Calculated properties

CaTl2Bi2 (Cmcm); DFT (PBEsol); mass density 9.803 g/cm³; mean NN distance 3.290 Å; cell length a 4.626 Å; b lattice parameter 27.34 Å; lattice parameter c 4.644 Å; minimum nearest-neighbour distance for Bi 3.278 Å